Calculated properties

Calculations on orthorhombic iridium tungsten oxide IrWO5 [#38] with PBE yield a theoretical density of 8.091 g/cm3, an average nearest-neighbour interatomic distance of 1.906 Å, an a-axis lattice constant of 3.794 Å, a b of 3.958 Å, a lattice parameter c of 12.46 Å and an average nearest-neighbor distance at the 6-coordinate Ir site of 1.981 Å. With LDA, we obtain for cubic intermetallic LiPtAl2 [#225] a lowest q = 0 optical phonon frequency ν_opt (minus sign if imaginary) of 198.3 cm^-1. With SevenNet-0 (machine-learned potential), we obtain for trigonal C3Ge3Si5Zr [#156] a volume of 16.4 Å3/atom. Calculations on Ta5SiC6 [P31m] with revTPSS yield a density of states N(E) averaged over approximately E_F ± 0.4 eV of 0.346 states/eV per atom.